DFT results

compound  space group  case  theory  remark  result
electron-attachment-induced OH loss from gas-phase SO<sub>2</sub>(OH) giving SO<sub>2</sub>⁻  -  -  ωB97M-V//ωB97X-D3(BJ)  not checked against measurements  thermochemical threshold energy at 0 K -0.05 eV
amorphous Si3N4 with 4.3 F and 4.3 NH per nm²  -  etch step (*N)SiF3 + H(g) → *N• + SiHF3(g) (H• breaking the last Si-N back bond, from the Si side; once the site has reacted with 2 HF), at a site with one Si that starts bonded to F at 1.57, F at 1.58, F at 1.58 and N at 1.67 Å, whose 1.67 Å bond breaks, 1.16 nm² cell  HSE06-D3(BJ)//r²SCAN+rVV10  not checked against measurements; one patch of a glass that a learned potential made; one site of one small amorphous model; the surface is metastable, as it has a lower form  adsorption energy before reaction (negative if bound) -0.02 eV
bcc Mo(110) with 8.0 × 10¹⁴ atoms/cm² of randomly deposited F after a post-deposition anneal  -  average of 2 samples, 112 Å² surface supercell  PBEsol + Boltzmann transport  the same calculation in r2SCAN missed its lab check  diffuseness 1 - p of electron scattering (share of drift momentum lost, 0 if specular) 0.583; added resistivity times thickness per surface of a thick film (averaged over current directions) 5.98 μΩ cm nm; added resistivity times thickness per surface of a thick film (current along [001]) 6.59 μΩ cm nm; added resistivity times thickness per surface of a thick film (current along [1-10]) 5.37 μΩ cm nm
[VO<sub>2</sub>F<sub>3</sub>]²⁻ anion in water  -  trigonal-bipyramidal geometry, singlet state  B3LYP-D4/C-PCM with no outer waters  -  shortest bond length from V to F 1.891 Å; longest bond length from V to F 1.912 Å; bond length from V to oxo 1.634 Å
TiSi<sub>2</sub> (titanium disilicide)  Fddd  substitutional platinum impurity at the titanium site  optB86b-vdW on r²SCAN geometries  not checked against measurements  solution energy (against bulk Pt and bulk Ti) 1.24 eV
PdScSi  Pnma  relaxed using the r2SCAN functional, b the shortest axis and c the longest  HSE06  -  mean Fermi velocity 4.51 ×10⁵ m/s
Ta (tantalum)  P4<sub>2</sub>/mnm  ruthenium diffusing interstitially  RPBE on r²SCAN geometries  the same calculation in r2SCAN missed its lab check  energy of the highest saddle above the substitutional guest 4.18 eV
the gas-phase dissociation EtPO3H2 → CH3CHP(O)(OH)2 + H  -  parent molecule: ethylphosphonic acid  B2GP-PLYP-D3(BJ)//ωB97X-D3(BJ)  not checked against measurements  bond dissociation energy at 0 K 4.13 eV
the reaction SiHCl3* → SiCl3* + H* on Si-terminated NiSi2(111)  -  -  harmonic transition-state theory on rev-vdW-DF2  this method missed its lab check on barriers  log10 of the forward rate constant in s⁻¹ (200 °C) 7.4; log10 of the forward rate constant in s⁻¹ (300 °C) 8.2; log10 of the forward rate constant in s⁻¹ (400 °C) 8.8; log10 of the backward rate constant in s⁻¹ (300 °C, per site at unit coverages) 1.7; log10 of the reaction probability per collision from the gas (300 °C) -4.6
Cu<sub>4</sub>CsS<sub>3</sub>  P4/mmm  r2SCAN-relaxed structure  r2SCAN  -  ballistic conductance per area (across the (001) plane) 0.0638 ×10¹⁵ S/m²; ballistic conductance per area (across the (100) plane) 0.306 ×10¹⁵ S/m²; ballistic conductance per area (across the (110) plane) 0.292 ×10¹⁵ S/m²; ballistic conductance per area (across the (101) plane) 0.287 ×10¹⁵ S/m²; ballistic conductance per area (across the (111) plane) 0.282 ×10¹⁵ S/m²
H-covered InP(001)-2×2  -  reaction Zn(C2H5)2(g) + H* → ZnC2H5* + C2H6(g) (exchange with a surface group; the molecule's C atom bonds to the surface group's H atom, and the rest of the molecule stays on the surface) at a surface P atom, one H on each dimer, 1.39 nm² cell  transition-state theory on RPBE//r²SCAN+rVV10  not checked against measurements  log10 of the rate of crossing the barrier in s⁻¹ (from the gas at 1 Torr, per free site, 400 °C) -8.1; log10 of the rate of crossing the barrier in s⁻¹ (from the gas at 1 Torr, per free site, 550 °C) -6.4; log10 of the rate of crossing the barrier in s⁻¹ (from the gas at 1 Torr, per free site, 700 °C) -5.2
otherwise chlorine-covered, 2×1-reconstructed (001) surface of silicon  -  reaction NH3(g) → NH2* + H* (dissociative adsorption) at the two atoms of one dimer (bare Si and bare Si), 2.36 nm² supercell  HSE06-D3(BJ)//r²SCAN+rVV10 with a ωB97M-V cluster correction  not checked against measurements  adsorption energy before reaction (negative if bound) -2.03 eV; reaction energy (from the separated reactants to the product) -2.68 eV
amorphous ZrF4  -  reaction Zr(acac)* + F* + Sn(acac)2(g) → Zr(acac)2* + SnF(acac)(g) at a top Zr atom (originally bonded to 6 F), 1.39 nm² cell  r²SCAN+rVV10  not checked against measurements; a state may be metastable; crowded by its periodic images; one site of one small amorphous model  reaction energy of the ligand's uptake -0.76 eV
the gas-phase reaction [La(SH)3]2 → 2 La(SH)3  -  -  ωB97M(2)//PBE0-D3(BJ)  not checked against measurements  dissociation enthalpy at 298 K 283.7 kJ/mol
the gas-phase dissociation MoCl(OMe) → MoCl + OCH3  -  -  ωB97M-V//ωB97X-D3(BJ)  not checked against measurements  bond dissociation energy at 0 K 3.50 eV
titanium-doped tetragonal-phase HfO<sub>2</sub> (P42/nmc), doping level 6.25% of cation sites  -  lattice-matched to the polar phase's (001) plane under -3% biaxial strain, own minimum-energy orientation, cation disorder from a single Hf<sub>30</sub>Ti<sub>2</sub>O<sub>64</sub> SQS  PBEsol  the same calculation in r2SCAN+rVV10 missed its lab check; the tetragonal cell is distorted, and is tetragonal only on average  energy relative to the polar Pca21 film 22.0 meV per formula unit
the reaction Si2H6* → 2 SiH3* on Ni-terminated δ-Ni2Si(100) (axes b < a < c)  -  -  optB88-vdW//rev-vdW-DF2  not checked against measurements  reaction energy (each species adsorbed separately) -0.70 eV
InGaZnO<sub>4</sub> quenched into the amorphous state at 270 K ps⁻¹  -  O atom (of those within 4 Å) whose 1s level changes most at an O vacancy holding one H (charge +1)  r2SCAN  such values missed their lab check; a learned potential made the glass; some sites include a lasting rearrangement of the glass  size of the quadrupole coupling C_Q of ¹⁷O (mean over the 3 sites where it's bonded to 2 In, 1 Ga and 1 Zn) 2.83 MHz
detachment of (CH<sub>3</sub>)<sub>3</sub>CNH<sub>2</sub> from the Mo center of Mo((CH<sub>3</sub>)<sub>3</sub>CNH<sub>2</sub>)(NH)* yielding Mo(NH)* and (CH<sub>3</sub>)<sub>3</sub>CNH<sub>2</sub>* on the Mo/N termination of β-Mo<sub>2</sub>N(001)  -  -  r²SCAN+rVV10//rev-vdW-DF2  this method puts whole depositions too far uphill; the program warned about an electronic state  reaction energy (each species adsorbed separately) 0.25 eV
tetragonal (P42/nmc) HfO2 with Si on 6.25% of the cation sites  -  clamped to the polar phase's (001) plane at -2% biaxial strain, in its own lowest orientation, one quasi-random Hf30Si2O64 cell  HSE06 on r²SCAN+rVV10 geometries  not checked against measurements; the tetragonal cell is distorted, and is tetragonal only on average  highest filled level relative to the polar Pca21 film's (aligned at the anions) -0.14 eV; lowest empty level relative to the polar Pca21 film's (aligned at the anions) 0.03 eV
product adduct in the gas-phase ligand-exchange reaction of InCl<sub>3</sub> with Si<sub>2</sub>H<sub>6</sub> to give InHCl<sub>2</sub> and SiH<sub>3</sub>SiH<sub>2</sub>Cl  -  spin singlet  ωB97X-D3(BJ)  -  entropy at 298 K and 1 bar relative to the separated reactants -143.6 J/(mol K); total Hirshfeld charge on the first reactant's atoms -0.06 e
AlCu  C2/m  substitutional titanium impurity at the copper site, Cu(4i) site with d<sub>NN</sub> = 2.49 Å (to Al), cell angle β = 125°  r2SCAN  -  relaxation volume (240-site supercell) 9.9 Å³; distance from the defect atom to the nearest Cu atom 2.58 Å; displacement of the Ti defect atom from the center of its site 0.15 Å; Bader charge of the Ti defect atom 0.92 e
tetragonal-phase (P4mm) PbZr<sub>0.5</sub>Ti<sub>0.5</sub>O<sub>3</sub>(001) with SrO-terminated SrNbO<sub>3</sub>(001) top and bottom contacts shorted together  -  17 cation planes thick, ending in (Zr,Ti)O2, ordered alloy, cubic perovskite SrNbO3 strained to fit the film, abrupt single-domain model, planes counted from the interface that the polarization points away from  r²SCAN+rVV10  not checked against measurements  density of states at the Fermi level in cation plane 7 0.0048 per eV per cation; density of states at the Fermi level in cation plane 8 0.0024 per eV per cation; density of states at the Fermi level in cation plane 9 0.054 per eV per cation; density of states at the Fermi level in cation plane 10 0.0099 per eV per cation; density of states at the Fermi level in cation plane 11 0.21 per eV per cation; density of states at the Fermi level in cation plane 12 0.033 per eV per cation
Ga_Ge in a puckered GeSe single layer without substrate  -  -  HSE06  a lower bound, as the guest's own compounds aren't counted; not checked against measurements  formation energy when neutral (Ge-rich, with Ga from solid Ga) 0.04 eV; formation energy when neutral (Se-rich, with Ga from solid Ga) -0.32 eV